[HSEsol] SnGeBi₄Te₈, ultrathin sheet, εyy = +2%, other strain components zero, y in-plane and ⊥ shortest lattice vector: calculated smallest direct gap = 0.628 eV